Calculated properties

Be₂Ni₃ (001) (P4/mmm)
functional: RPBE
H adsorption energy (RPBE): -0.45 eV
RPBE adsorption energy of OH: -0.16 eV
E_ads(H) − E_ads(OH) (RPBE): -0.28 eV

NiPrSn₃ (010) (Cmmm)
functional: RPBE
H adsorption energy (RPBE): -0.04 eV
RPBE adsorption energy of CH₃: 0.52 eV
E_ads(H) − E_ads(CH₃) (RPBE): -0.56 eV

Ba₃₂Ga₁₂O (001) (P1)
functional: RPBE
remark: relaxed again to a volume 12% larger than its try's
H adsorption energy (RPBE): -0.61 eV
RPBE adsorption energy of NH: -0.84 eV
E_ads(H) − E_ads(NH) (RPBE): 0.23 eV

AgAl₄Ga₇Ti₄ (001) (Pmmm)
functional: RPBE
H adsorption energy (RPBE): -0.27 eV

Ti2AlGe3 (Amm2), (001) surface, slab: large
functional: RPBE
H adsorption energy (RPBE): 0.39 eV
N adsorption energy (RPBE): 0.14 eV
hydrogen adsorption energy minus nitrogen adsorption energy calculated with the RPBE functional: 0.25 eV

Cu₃S₄ (100) (Fd3̄m), slab: large
functional: RPBE
H adsorption energy (RPBE): 0.01 eV

zinc blende BeS (110)
functional: RPBE
H adsorption energy (RPBE): 1.98 eV

AsPRu (102) (P2₁2₁2₁)
functional: RPBE
H adsorption energy (RPBE): -0.36 eV

BeCo₆Ta (111) (Fm3̄m)
functional: RPBE
H adsorption energy (RPBE): -0.68 eV
N adsorption energy (RPBE): -0.95 eV
hydrogen adsorption energy minus nitrogen adsorption energy calculated with the RPBE functional: 0.27 eV

BiSbY₂ (P4/mmm), slab: large
functional: RPBE
H adsorption energy (RPBE): 0.75 eV
RPBE adsorption energy of CO: -0.47 eV
E_ads(H) − E_ads(CO) (RPBE): 1.22 eV

MgPtZn₂ (112) (I4/mmm)
functional: RPBE
H adsorption energy (RPBE): -0.07 eV
S adsorption energy (RPBE): -1.41 eV
hydrogen adsorption energy minus sulfur adsorption energy calculated with the RPBE functional: 1.33 eV

CoCuGaZn (110) (F4̄3m), slab: large
functional: RPBE
H adsorption energy (RPBE): -0.26 eV
S adsorption energy (RPBE): -1.22 eV
hydrogen adsorption energy minus sulfur adsorption energy calculated with the RPBE functional: 0.96 eV

Ni₅Te₂Ti (001) (I4/mmm)
functional: RPBE
H adsorption energy (RPBE): 0.39 eV

OsSbTe (100) (P2₁/c)
functional: RPBE
H adsorption energy (RPBE): -0.28 eV

Ge₂Ru₃Zn (100) (Cmmm)
functional: RPBE
H adsorption energy (RPBE): -0.50 eV
S adsorption energy (RPBE): -1.53 eV
hydrogen adsorption energy minus sulfur adsorption energy calculated with the RPBE functional: 1.03 eV

Pt₇Te (111) (Fm3̄m)
functional: RPBE
H adsorption energy (RPBE): -0.42 eV

Al₄GaGeRu₄ (001) (Amm2)
functional: RPBE
H adsorption energy (RPBE): -0.33 eV
RPBE adsorption energy of CO: -0.57 eV
E_ads(H) − E_ads(CO) (RPBE): 0.23 eV

Ni2CuGa (I4/mmm), (112) surface
functional: RPBE
remark: relaxed again to a volume 8% larger than its try's
H adsorption energy (RPBE): -0.57 eV
RPBE adsorption energy of CH₃: 0.88 eV
E_ads(H) − E_ads(CH₃) (RPBE): -1.44 eV

In₂PdRh (110) (Fm3̄m)
functional: RPBE
H adsorption energy (RPBE): -0.07 eV

Ga₈Pd₃Sm₃ (001) (Immm)
functional: RPBE
H adsorption energy (RPBE): -0.14 eV

PdPtRu₈ (0001) (R3m)
functional: RPBE
H adsorption energy (RPBE): -0.17 eV

Ti4V2O9 (P-3c1), (01-12) surface
functional: RPBE
H adsorption energy (RPBE): 0.28 eV

Ag₄Li₄PtSn₃ (P31m), slab: large
functional: RPBE
H adsorption energy (RPBE): 0.16 eV
S adsorption energy (RPBE): -1.14 eV
hydrogen adsorption energy minus sulfur adsorption energy calculated with the RPBE functional: 1.29 eV

Mn₂N₃Ti (101̄2) (P3̄m1), slab: large
functional: RPBE
H adsorption energy (RPBE): -0.22 eV